With HSE06, we obtain for a complex of O replacing N and Ca replacing Al in wurtzite aluminum nitride (charge +1, spin 1/2, about C1 symmetry, nucleus: N with 4 Al at 1.86 to 1.90 Å, 2.8 Å from the atom with the most spin) a principal component of A(¹⁴N) with the smallest absolute value of 0.48 MHz, an intermediate-magnitude principal value of the ¹⁴N hyperfine tensor of 0.50 MHz, a largest-magnitude principal value of the ¹⁴N hyperfine tensor of 11.0 MHz and a core-polarization contribution to the ¹⁴N isotropic hyperfine coupling constant of -3.34 MHz.